At the transition-state theory on rev-vdW-DF2//r2SCAN+rVV10 level, the reaction Ru(tmm)(CO)3 → Ru(tmm)(CO)2* + CO* (Ru(tmm)(CO)3 = tricarbonyl(trimethylenemethane)ruthenium) at a full inhibitor layer of acetylacetone (enol) (bound by Hacac → C5H7O2* + ½ H2; 2.7 per nm²), less one molecule per cell, on bare Cu(111) slab (surface cell area 1.48 nm², p = 10 Pa) (remark: not checked against measurements; an unconfirmed saddle; the inhibitors move aside, over an unknown barrier; with estimated vibrations) shows a Arrhenius activation energy of the reaction from the adsorbed state (250 °C) of 0.56 eV, a log10 of the rate constant of the reaction from the adsorbed state in s⁻¹ (250 °C) of 7.7, a log10 of the reverse rate constant in s⁻¹ (250 °C) of 4.0 and a log10 of the forward rate per site in s⁻¹, ignoring the reverse reaction (250 °C) of -0.8.
According to r2SCAN + T-matrix and Boltzmann transport, hydrogen at the phosphorus position (H_P) in GaP (charge state 0, off-center H resembling a vacancy-interstitial pair, defect density 1e20 cm⁻³) (remark: this method missed its lab check) has a lattice thermal conductivity at 200 K of 45.5 W/(m K), a lattice thermal conductivity at 400 K of 25.7 W/(m K) and a lattice thermal conductivity at 600 K of 18.8 W/(m K).
According to DFT (LDA), polar orthorhombic (Pca21) HfO2 with Y on 12.5% of the cation sites and Ta on 12.5% of the cation sites (stress-free, one quasi-random Hf24Y4Ta4O64 cell) (remark: not checked against measurements) has a mean optical permittivity of 5.22.
At the r2SCAN+rVV10 level, N2H4 adsorbed on α-cristobalite SiO2(101) with 4.9 single silanols per nm² (coverage 0.61 per nm², intact) (remark: this method missed its lab check) shows an adsorption energy (negative if bound) of -0.93 eV.
According to detailed balance with unit sticking on optB88-vdW//rev-vdW-DF2, MoH2Cp2 adsorbed on Mo(110) (remark: the same calculation in rev-vdW-DF2 missed its lab check on binding energies; some starts fell apart, so it may be short-lived) has a log10 of the desorption rate constant in s⁻¹ (200 °C) of -12.7, a log10 of the desorption rate constant in s⁻¹ (300 °C) of -7.3 and a log10 of the desorption rate constant in s⁻¹ (400 °C) of -3.5.
According to DFT-r2SCAN, a free-standing 0.44 nm thick (100) film of CoSi2 in #225 (3 atomic layers, Si-terminated on both sides, T = 300 K, transport along [011]) (remark: not checked against measurements) has a ballistic conductance per width of 7.59 G₀/nm, a ballistic conductance per cross-sectional area of 1.33 ×10¹⁵ S/m², a ratio to the bulk's ballistic conductance per area of 1.66 and a ratio to the bulk's conductivity (at the same constant relaxation time) of 1.78.
According to r2SCAN+rVV10, CHF3 adsorbed on fluorinated α-Al2O3(0001), with 15.3 bridging F per nm² (coverage 0.73 per nm², intact) has a net Bader charge on the adsorbate of 0.00 e and a vacuum level shift on adsorption of 0.31 eV.
At the RPBE on r2SCAN geometries level, Cu on Ni's site at the antiphase boundary on (112) in AlNi in #221 (R = 1/2[11-1]) (remark: not checked against measurements) shows a segregation energy (on the site nearest the fault plane, negative if bound) of -0.257 eV.
At the non-spin-polarized r2SCAN+rVV10//rev-vdW-DF2 in VASP level, decomposition of surface-bound SiC into carbon and Si adatoms on Ru(0001) (remark: the same calculation in rev-vdW-DF2 missed its lab check; these minima needn't be the lowest) shows a forward barrier from the local minimum just before the transition state of 0.392 eV and a reverse barrier from the local minimum just after the transition state of 0.486 eV.
At the ωB97X-D3(BJ) level, the oxidative addition Ni(CO)3(g) + SiH4(g) → NiH(SiH3)(CO)3(g) (remark: a species has a lower, rearranged form) shows a reaction entropy at 298 K and 1 bar of -143.5 J/(mol K) and a zero-point contribution to the reaction enthalpy of 6.5 kJ/mol.
At the HSE06 on r2SCAN geometries level, a Ga atom (bonded to 4 O; 3.79 Å from the defect) at an O vacancy holding one H (charge -1; as H on metal; the missing O was bonded to 2 In, 1 Ga and 1 Zn; nearest metals Ga at 1.8 Å, Zn at 1.9 Å, In at 2.3 Å, In at 3.5 Å and In at 3.6 Å) in a-InGaZnO4 cooled at a rate of 270 × 10¹² K/s (remark: such values missed their lab check; a learned potential made the glass; metals trap two of the electrons, and in HSE06 such forms are almost never as stable as charge +1; includes a lasting rearrangement of the glass) shows a quadrupole coupling C_Q of ⁷¹Ga of 16.6 MHz.
According to rev-vdW-DF2, atomic O on the Si-terminated tetragonal WSi2(112) surface (the most weakly bound atom of an adsorbed layer of 9.7 O atoms/nm² (8 per cell), with the others left on the surface, most stable site) (remark: the layer reconstructs the surface, and other reconstructions may be lower) has a largest displacement of a host atom (in the cell, from all its O atoms together) of 1.50 Å and a strain energy of the host lattice (in the cell, from all its O atoms together) of 5.63 eV.